First-principles data

r²SCAN run on LaNiZn4 intermetallic in P-6m2, No. 187, (11-20) facet, NM calculation finished: γ_surf = 1.17 J/m2
r²SCAN run on CaCu2Si2 in I4/mmm, (103) surface finished: γ_surf = 1.19 J/m2
r²SCAN run on Ra2PdAu intermetallic in P21/m, No. 11, (0 0 1) facet finished: γ_surf = 0.27 J/m2
GGA-PBE run on barium bismuth oxide (Ba7Bi3O2) in I4/mmm, No. 139, (0 0 1) facet finished: γ_surf = 0.28 J/m2
r²SCAN run on gallium arsenide (Ga4As) in P-3m1, No. 164, (10-12) facet finished: γ_surf = 0.07 J/m2
r²SCAN+rVV10 run on lanthanum rhodium hydride (LaRhH) in Cmcm, No. 63, (0 0 1) facet finished: γ_surf = 0.45 J/m2
r²SCAN+rVV10 run on PtB in P-6m2, (11-21) surface finished: γ_surf = 0.49 J/m2
r²SCAN run on BaPdAl in P63/mmc, (0001) surface finished: γ_surf = 0.79 J/m2
r²SCAN run on ZrBi intermetallic in Cmcm, No. 63, (0 1 0) facet finished: γ_surf = 0.68 J/m2
r²SCAN run on Pt2IrGa intermetallic in P4/nmm, No. 129, (1 0 3) facet finished: γ_surf = 1.53 J/m2
r²SCAN+rVV10 run on C3FeKN3 in Fm-3m, No. 225, (3 1 1) facet, NM calculation (remark: may be polar) finished: γ_surf = 1.06 J/m2
r²SCAN+rVV10 run on Ag2O6SbTa in R-3, No. 148, (2-1-13) facet (remark: may be polar) finished: γ_surf = 1.46 J/m2